First-principles data

NH₃ on hydroxylated α-quartz SiO₂(0001) with 9.7 geminal (Q2) silanols per nm², adsorbed without dissociation, 0.70/nm² by RPA@PBEsol//r²SCAN+rVV10 (remark: the same calculation in CCSD(T)-corrected RPA+rSE missed its lab check) -> adsorption energy (negative if bound) -0.43 eV